Formula; Space group; Method; Fermi-level DOS including spin-orbit effects [per eV per atom]
GaIrNi₃; P2₁/c, monoclinic; r²SCAN; 0.82
GaSc₄AsTe₂; P2/m, monoclinic; r²SCAN; 0.26